Calculated properties

Formula & Space group & Method & Remark & ΔE_mix vs. Fd-3m MgAl2O4 and Fd-3m ZnAl2O4 [meV per atom] \\
\hline
MgZnAl4O8 & #216 & HSE06+D3(BJ) & doubtful: it includes the strain energy of another functional's geometry & -1.268 \\